Simulation summary

rev-vdW-DF2 predicts that V₃NbC₄ (vanadium niobium carbide) in P4/mmm, tetragonal has a D(E) averaged from about 0.2 eV below to about 0.2 eV above E_F of 0.552 states/eV per atom.
DFT (LDA) predicts that AsIn₄NSb₂ in R3m, rhombohedral has a D(E) averaged from about 0.2 eV below to about 0.2 eV above E_F of 0.216 states/eV per atom.
DFT-PBE gives HfSi (hafnium silicide) in Cmcm, orthorhombic a density of 8.536 g/cm^3, a mean nearest-neighbor separation of 2.723 Å, a unit-cell parameter a of 3.741 Å, a b of 6.457 Å, a lattice constant c of 6.655 Å and a mean bond length between the Hf site and its 10 nearest neighbours of 3.046 Å. In experiments on HfSi (FeB type, Pnma), the density is 10.27 g/cm³.
DFT-PBE gives I₃N₃Pb₂Zr₂ in Pmm2, orthorhombic a density of 5.974 g/cm^3, a mean nearest-neighbor separation of 2.573 Å, a unit-cell parameter a of 4.810 Å, a b of 14.13 Å, a lattice constant c of 4.169 Å and a mean radius of the first coordination shell around the iodine site of 3.510 Å.